First-principles data

At the rev-vdW-DF2 level, the elementary step CH3CH2I* + * → C2H5* + I* on Cu(111) (remark: a structure isn't fully relaxed) shows a carbon-iodine distance in the activated complex (bond being broken) of 3.60 Å, a rigid-slab imaginary frequency at the first-order saddle point, given as a positive number of 103 1/cm, a q_Bader(ads) at the TS of -0.21 e and a zero-point energy contribution to the forward activation barrier of -0.16 eV.